TASK run on In vacancy in the interface region of HfO₂ on In-terminated InAs(001), 0.2 Å deep in InAs from its bottom cation-terminated (001) interface with HfO₂ (interface 2), site with 2 As and 3 O nearest neighbors (remark: one site in one model; one charge is only metastable; includes a wider rearrangement of the stack; the defect moves or rebonds away from this site; not converged with the cell's size; the same calculation in HSE06 missed its lab check) finished: thermodynamic charge transition level ε(-2/-3) referenced to the InAs valence band maximum = 0.65 eV